Compound & Symmetry & System & Functional & Remark & Formation energy with the Fermi level at midgap [eV] & Ground-state defect charge for E$_F$ − E$_V$ = E$_g$/2 [e] \\
\hline
tetragonal ordered Ga$_{0.5}$Al$_{0.5}$Sb & P$\bar{4}$m2 & point defect C$_{i}$, ordered compound, μ$_i$ set to the pure elements & rev-vdW-DF2 with HSE06 band edges & a lower state may be missing; not checked against measurements & 3.95 & -1 \\